| Crystal | Symmetry | System | experiment | Method | Remark | net spin moment [μB/atom] |
|---|---|---|---|---|---|---|
| (11-20)-oriented TaTi2O6 surface | No. 162 | thickness t = 9.9 Å | - | DFT-r2SCAN | - | 0.1 |
| (110)-oriented Rh2NiAl surface | No. 225 | thickness t = 10.4 Å | - | DFT-PBEsol | - | 0.4 |
| (11-20)-oriented HNiOCl surface | No. 186 | thickness t = 8.3 Å | - | DFT-r2SCAN | - | 0.5 |
| LiRaFeF6 | P312 | - | - | r2SCAN+rVV10 | - | 0.6 |
| Cs2MnF2Cl4 | I4/mmm | (100) surface, 3.4 Å film | - | DFT-r2SCAN | - | 0.3 |
| (100)-oriented Pt4Ni3Sn surface | No. 139 | thickness t = 3.9 Å | - | DFT-HSE06 | doubtful: the cells may be in different spin or electronic states, so their differences needn't come from the stated change | 0.5 |
| Fe5Ag3PtNi | No. 25 | - | - | HISS | - | 1.7 |
| (110)-oriented Sc5Co4Ga surface | No. 123 | thickness t = 4.4 Å | - | DFT-PBEsol | - | 0.0 |
| Hf3TiBr10I2 | Cm | - | - | HSE06+D3(BJ) | - | 0.1 |
| Zr6FeCo5 | No. 65 | - | - | DFT-PBEsol | - | 0.3 |
| Fe2CoNi3 | Cmmm | (010) surface, 10.4 Å film | - | DFT-r2SCAN | - | 1.6 |
| (0001)-oriented Fe2Co2Ge surface | No. 166 | thickness t = 8.2 Å | - | DFT-r2SCAN | - | 1.7 |
| Ag2Cu2TeO6 | - | film, in (010) orientation,, thickness ≈ 9 Å, indices referred to the ordered cell, Co substituted for the outermost Cu | - | BEEF-vdW | doubtful: the run may have ended in a false, metastable or unconverged electronic or spin state | 0.3 |
| MnB4 | - | film, in (010) orientation,, approximately 11 Å thick, with Ga on the outermost B sites | - | DFT-HSE06 | doubtful | 0.2 |
| (11-20)-oriented SrMnTeO6 surface | No. 149 | thickness t = 7.6 Å | - | DFT-HSE06 | - | 0.3 |
| Y3MnAl3Si2 | P-62m | - | - | DFT-PBEsol | not the ground state | 0.2 |
| Mn3Ge | No. 223 | - | Mn3Ge (D0_22, I4/mmm): saturation moment per atom = 0.23 μB (298 K, composition Mn3.4Ge) | DFT-HSE06 | - | 3.1 |
| K2MnReF12 | R-3m | - | - | DFT-PBEsol | - | 0.2 |
| (100)-oriented La3Mn2N5 surface | No. 71 | thickness t = 3.6 Å | - | BEEF-vdW | not the ground state | 0.8 |
| (100)-oriented EuC2 surface | No. 139 | thickness t = 9.5 Å | - | DFT-PBEsol | - | 2.3 |
| MnGaGe | I4/mmm | (100) surface, 7.8 Å film | - | DFT-PBEsol | - | 0.8 |
| (101)-oriented Ni5Cu surface | No. 123 | thickness t = 4.8 Å | - | DFT-HSE06 | - | 0.7 |
| (110)-oriented Ti4NbCo5 surface | No. 123 | thickness t = 8.2 Å | - | DFT-r2SCAN | doubtful | 0.3 |
| (100)-oriented melilite-type Ba2CuGe2O7 surface | - | thickness t = 12.7 Å | - | HISS | - | 0.1 |
| Ni5Sn | Cmmm | (100) surface, 5.5 Å film | - | DFT-r2SCAN | - | 0.3 |
| B19 TiAu | Pmma | (100) surface, 4.6 Å film | - | DFT-r2SCAN | - | 0.9 |
| (001)-oriented MnFeB3 surface | No. 63 | thickness t = 7.4 Å | - | DFT-PBEsol | - | 0.6 |
| MnFe2Ni | I4/mmm | (100) surface, 3.5 Å film | - | BEEF-vdW | - | 2.6 |
| CoTeMoO6 | P21212 | sheet, 1 layer | - | PBEsol+SOC | not the ground state | 0.3 |
| (100)-oriented zircon-type YbVO4 surface | - | thickness t = 3.5 Å | - | DFT-PBEsol | 4f moments left out | 0.0 |
| Ba2MnO4 | No. 139 | - | - | DFT-r2SCAN | not the ground state | 0.4 |
| (100)-oriented FePtNi2 surface | No. 119 | thickness t = 3.6 Å | - | DFT-r2SCAN | - | 1.3 |